Simulation summary

- Cu2RhSn (P4/mmm): r2SCAN average QTAIM charge of Cu 0.01 e, average QTAIM charge of Rh -0.59 e, average QTAIM charge of Sn 0.56 e
- tetragonal CeNF (P4/nmm): r2SCAN average QTAIM charge of Ce 2.21 e, average QTAIM charge of N -1.40 e, average QTAIM charge of F -0.81 e
- LaMgPtZn2 (Imm2): r2SCAN average QTAIM charge of La 1.54 e, average QTAIM charge of Mg 1.50 e, average QTAIM charge of Pt -1.85 e, average QTAIM charge of Zn -0.59 e
- orthorhombic CuAgF3 (Pbam): r2SCAN+U average QTAIM charge of Ag 0.81 e, average QTAIM charge of Cu 1.44 e, average QTAIM charge of F -0.75 e
- rhombohedral BiSrO3 (R3): r2SCAN average QTAIM charge of Sr 1.62 e, average QTAIM charge of Bi 2.22 e, average QTAIM charge of O -1.28 e
- orthorhombic Tl5PSe4Br2 (Amm2): r2SCAN+rVV10 average QTAIM charge of Tl 0.59 e, average QTAIM charge of P 0.53 e, average QTAIM charge of Se -0.53 e, average QTAIM charge of Br -0.66 e
- monoclinic ordered W0.3125Mo0.6875 (Pm): r2SCAN average QTAIM charge of W -0.13 e, average QTAIM charge of Mo 0.06 e
- trigonal Cd2MgTl3F9 (P-3m1): r2SCAN average QTAIM charge of Tl 0.88 e, average QTAIM charge of Mg 1.80 e, average QTAIM charge of Cd 1.49 e, average QTAIM charge of F -0.83 e
- TiPd6Ag (P4/mmm): r2SCAN average QTAIM charge of Ti 1.61 e, average QTAIM charge of Pd -0.29 e, average QTAIM charge of Ag 0.11 e
- Tb3WO6(BO3) (P63): r2SCAN average QTAIM charge of Tb 2.27 e, average QTAIM charge of W 3.11 e, average QTAIM charge of B 2.40 e, average QTAIM charge of O -1.37 e
- cubic Be2Nb (Fd-3m): r2SCAN average QTAIM charge of Nb 0.29 e, average QTAIM charge of Be -0.15 e
- monoclinic AgCaAs (P21/m): r2SCAN average QTAIM charge of Ca 1.41 e, average QTAIM charge of Ag -0.13 e, average QTAIM charge of As -1.28 e
- orthorhombic AlBaSi4O3N5 (Cmc21): r2SCAN average QTAIM charge of Ba 1.63 e, average QTAIM charge of Al 2.55 e, average QTAIM charge of Si 3.22 e, average QTAIM charge of O -1.70 e, average QTAIM charge of N -2.40 e
- KInSiSe2S (C2/m): r2SCAN+rVV10 average QTAIM charge of K 0.83 e, average QTAIM charge of In 0.60 e, average QTAIM charge of Si 2.43 e, average QTAIM charge of Se -1.22 e, average QTAIM charge of S -1.43 e
- triclinic C12H24Cl2CuN4O18Sr2 (P-1): r2SCAN+rVV10 average QTAIM charge of Cl -0.74 e
- Cs2ZrI6 (Fm-3m): r2SCAN+rVV10 average QTAIM charge of Cs 0.84 e, average QTAIM charge of Zr 2.05 e, average QTAIM charge of I -0.62 e
- NbCr (Pm-3m): r2SCAN average QTAIM charge of Nb 0.34 e, average QTAIM charge of Cr -0.34 e
- monoclinic Zn4Ag2Ca3 (C2/m): r2SCAN average QTAIM charge of Ca 1.39 e, average QTAIM charge of Ag -0.99 e, average QTAIM charge of Zn -0.55 e
- trigonal ordered Rb1.5Li0.5CrO4 (P-3m1): r2SCAN average QTAIM charge of Rb 0.88 e, average QTAIM charge of Li 0.93 e, average QTAIM charge of Cr 2.16 e, average QTAIM charge of O -0.99 e
- tetragonal AlCrRu2 (P4/mmm): r2SCAN average QTAIM charge of Ru -1.46 e, average QTAIM charge of Cr 0.87 e, average QTAIM charge of Al 2.04 e
- triclinic ordered Ba0.75Sr0.25Si2O2N2 (P1): r2SCAN average QTAIM charge of Ba 1.62 e, average QTAIM charge of Sr 1.66 e, average QTAIM charge of Si 3.23 e, average QTAIM charge of O -1.62 e, average QTAIM charge of N -2.42 e
- monoclinic Ge2P2Se6 (Pc): r2SCAN+rVV10 average QTAIM charge of Ge 0.75 e, average QTAIM charge of P 0.42 e, average QTAIM charge of Se -0.39 e
- orthorhombic Lu2CaS4 (Pnma): r2SCAN average QTAIM charge of Ca 1.54 e, average QTAIM charge of Lu 2.00 e, average QTAIM charge of S -1.39 e
- monoclinic V2P5O16 (P2/c): r2SCAN+U average QTAIM charge of V 2.24 e, average QTAIM charge of P 3.90 e, average QTAIM charge of O -1.50 e